{"formula": "amorphous La60Al21Hf19 oxide", "xc": "r2SCAN+rVV10", "remark": "a learned potential made the glass", "harmonic heat capacity (100 K) [J/(g K)]": 0.163, "harmonic heat capacity (150 K) [J/(g K)]": 0.233, "harmonic heat capacity (200 K) [J/(g K)]": 0.284, "harmonic heat capacity (250 K) [J/(g K)]": 0.320, "harmonic heat capacity (300 K) [J/(g K)]": 0.346, "harmonic heat capacity (400 K) [J/(g K)]": 0.379}
{"formula": "a-Ge42S58", "xc": "r2SCAN+rVV10", "remark": "a learned potential made the glass", "harmonic heat capacity (500 K) [J/(g K)]": 0.488, "harmonic heat capacity (600 K) [J/(g K)]": 0.494}
{"formula": "amorphous 48.4GeO2–34.1ZrO2–9.9Nb2O5–7.7SiO2 (mol%)", "xc": "r2SCAN+rVV10", "remark": "a learned potential made the glass", "harmonic heat capacity (500 K) [J/(g K)]": 0.593, "harmonic heat capacity (600 K) [J/(g K)]": 0.618}
{"formula": "amorphous 41.8Al2O3–41.1TiO2–17HfO2 (mol%)", "xc": "r2SCAN+rVV10", "remark": "a learned potential made the glass", "harmonic heat capacity (100 K) [J/(g K)]": 0.190, "harmonic heat capacity (150 K) [J/(g K)]": 0.318, "harmonic heat capacity (200 K) [J/(g K)]": 0.429, "harmonic heat capacity (250 K) [J/(g K)]": 0.518, "harmonic heat capacity (300 K) [J/(g K)]": 0.586, "harmonic heat capacity (400 K) [J/(g K)]": 0.678}